Calculated properties

Cs1 F1 O3 W1 (Cmc21); DFT (r2SCAN); mean atomic volume 16.8 Å3/atom
delafossite silver nickel oxide (R-3m); DFT-PBE; total magnetic moment per atom 0.00 μB/atom
scheelite hafnium germanate; a calculation of effective masses (r2SCAN on HSE06's structure, without spin-orbit coupling); ⟨mh*⟩ 3.27 m_e; conduction-band density of states effective mass 2.62 m_e; lightest principal electron mass 0.70 m_e; largest principal value of the conduction-band effective mass tensor 2.30 m_e; energy of the next band above the CBM at the same k-point, relative to the CBM 0.77 eV; DOS effective mass md* for holes 9.67 m_e
Na2BaHg3As3 (P-62m); DFT (r2SCAN); volumetric mass density 6.64 g/cm^3; decomposition energy (negative if stable) 103 meV per atom; atomization energy per atom 2.02 eV/atom; N(EF) 0.48 per eV per atom
B2 Li3 O6 Sc1 (P1); DFT (r2SCAN); ε(0) 13.7
Rh1 Si2 Y1 (Cmcm); DFT (r2SCAN); total magnetic moment per atom 0.00 μB/atom
C15 HfZn2 (Fd-3m); DFT (r2SCAN); maximum on-site magnetic moment 0.61 μ_B; magnetization 0.25 T; magnitude of the spin polarization at the Fermi level 5 %; energy by which FM order is favored over the best competing order 40 meV per magnetic atom
Cd1 Hf1 (P4/nmm); DFT-PBEsol; ρ(300 K) for 8 nm × 8 nm wire 31.2 μΩ-cm
Mg1 Mo3 S3 Se1 (P1); hybrid DFT (HSE06); calculated smallest direct gap 2.03 eV
CsCa2V3O10 (P4/mmm); DFT (r2SCAN) (remark: or more); largest principal value of the conduction-band effective mass tensor 50 m_e; maximum eigenvalue of the hole effective-mass tensor 50 m_e
Cd1 F2 I2 K2 (I4/mmm); DFT (LDA); calculated bandgap 2.47 eV
rock salt barium monotelluride (Fm-3m); r2SCAN+rVV10; electron band mass 0.38 m_e
In5 Ni2 Pt1 (R-3m); DFT (r2SCAN); formation energy from the elements -0.34 eV/atom
sodium hexafluorophosphate (NaPF6) (Fm-3m); r2SCAN+rVV10 (remark: without LO-TO splitting); highest Γ-point phonon frequency 823 cm-1
Li1 Sc1 Te2 (I41/amd); DFT (r2SCAN); total magnetic moment per atom 0.00 μB/atom
Cl2 K5 Na1 O2 (Amm2); r2SCAN+rVV10; volumetric mass density 2.18 g/cm^3; decomposition energy (negative if stable) 36 meV per atom; atomization energy per atom 3.04 eV/atom